HSE06 ΔSCF on r2SCAN+rVV10 geometries predicts that a Ta atom (in C6H19N3OTa; bonded to O and 3 N, and to 2 O of the surface) of the adsorbed product of the step O-Ta(NMe2)4* + H2O → O-Ta(NMe2)3(OH)* + HNMe2 (earlier: Ta(NMe2)5 binds at O-H and loses NMe2 as HNMe2) on hydroxylated (-111) surface of monoclinic HfO<sub>2</sub> with 2.3 terminal and 2.3 bridging OH groups per nm² (areal coverage of 0.76 per square nanometer) (remark: not checked against measurements; the product may have lower forms; less sure for a transition metal in a compound) has a chemical shift of the Ta 4f7/2 binding energy relative to Ta bonded to 5 N in gaseous Ta(NMe2)5 of 1.30 eV.